Simulation summary

r²SCAN gives a 2D slab of CrOCl in Pmmn (2 layers) an E_vac − E_VBM of 6.4 eV.

Measurements on Si3N4 (amorphous) find an electron affinity of 2.1 eV. LDA predicts that the (0001) surface of beta-Si3N4 in P63/m (4.4 Å film) has an electron affinity of 4.9 eV.